{"compound": "interstitial H in amorphous Sn-Zn oxide (Sn:Zn = 1:2)", "system": "mean over samples", "method": "HISS", "remark": "a learned potential made the glass; the activation energy is too high, to judge by measurements on In-Ga-Zn oxides", "long-range migration barrier from the lowest-energy site, charge state +1 [eV]": 1.42}